Simulation summary

When SrO in P63/mmc (constrained to the BaO lattice) is calculated with PBE+D3(BJ), the calculated direct band gap is 2.084 eV. As measured, unstrained SrO (phase not stated) has a smallest direct gap of 5.79 eV (2 K, at X). We ran HSE06@PBE on CdZnTe2 in R3m (-4.5% biaxial strain in the (0001) plane, other dimensions held) and found that its calculated direct band gap is 1.775 eV. We ran revPBE on Mg2Pb4S5Se in P3m1 (constrained to the Mg2Hg4S5Se lattice) and found that its calculated direct band gap is 1.158 eV. When ordered Hf0.25Zr0.75O2 in Pmm2 ((100) plane strained biaxially by +2%) is calculated with HSE06@PBE, the calculated direct band gap is 6.215 eV.